| compound | symmetry | system | theory | remark | result |
|---|---|---|---|---|---|
| CrTi$_2$Te$_4$ | - | film, in (110) orientation,, around 7 Å in thickness, indices relative to the ordered structure's axes, outermost Te exchanged for S | DFT-HSE06 | doubtful | magnetic moment per atom 0.57 μB per atom |
| L12 MnPd3 | Pm-3m | (111) surface, 6.7 Å film | DFT-PBEsol | - | mean nearest-neighbour distance 2.696 Å; film thickness (nucleus to nucleus) 4.448 Å; minimum atomic pair distance r$_{min}$ 2.688 Å |
| HfZr$_3$Ta$_2$W$_2$Si$_4$ | Pm, No. 6 | - | BLYP | - | electronic density of states near the Fermi level (within about 0.4 eV) 0.315 states/eV per atom |
| Ca$_4$Pd$_2$N(100) slab | I4/mmm, No. 139 | d$_{slab}$ = 9.3 Å | DFT-r2SCAN | doubtful: it includes the strain energy of another functional's geometry | surface energy 0.65 J m-2 |